Simulation summary

Calculations on rhombohedral Ge2SiN4 (R3m) with PBEsol yield a lattice constant a of 5.723 Å, a lattice constant c of 14.00 Å, a density of 5.755 g/cm³ and a mean distance to the nearest neighbour of 1.872 Å.
Calculations on rhombohedral ordered ScIn0.5Al0.5O3 (R3) (R3 ordering, 54% unlike pairs) with PBE yield a lattice constant a of 5.268 Å, a lattice constant c of 14.17 Å, a density of 4.794 g/cm³ and a mean distance to the nearest neighbour of 1.996 Å.
Calculations on orthorhombic Ba3Ti2SnO9 (Amm2) (+0.8% [001] uniaxial strain) with PBE yield a lattice constant a of 4.070 Å, a lattice constant b of 17.30 Å, a lattice constant c of 5.815 Å, a density of 6.249 g/cm³, a mean distance to the nearest neighbour of 2.148 Å and a shortest distance from Ti to its first shell of neighbours of 1.918 Å.
Calculations on Co2NiIn (I4/mmm) (-1.2% biaxial strain in the (001) plane) with PBE yield a lattice constant a of 3.658 Å, a lattice constant c of 7.820 Å, a density of 9.246 g/cm³, a mean distance to the nearest neighbour of 2.587 Å, a shortest distance from Ni to its first shell of neighbours of 2.587 Å and a longest distance from Ni to its first shell of neighbours of 2.677 Å.